HSE03 predicts that the (110) face of WAlO₄ (tungsten aluminum oxide) in C2/m (film thickness 9.7 Å) has a computed Eg^dir of 1.996 eV.
HSE06@PBE predicts that In₂O₃ (indium oxide) in C2/m has a computed Eg^dir of 2.479 eV. In the lab, In2O3 (cubic, Ia-3) shows a band gap of 2.8 eV (direct).
sX-LDA gives a 2D sheet of PtS₂ (platinum sulfide) in Pbca (3 layers thick) a computed Eg^dir of 2.351 eV.
PBEsol+D3(BJ) gives ordered MgGe₀.₅Si₀.₅N₂ in Pmn2₁ a computed Eg^dir of 2.461 eV.